First-principles data

Li2Mg9HfW4O24 (R3, no. 146) | r2SCAN+U, an upper bound | polarization switching barrier: 53.3 meV/atom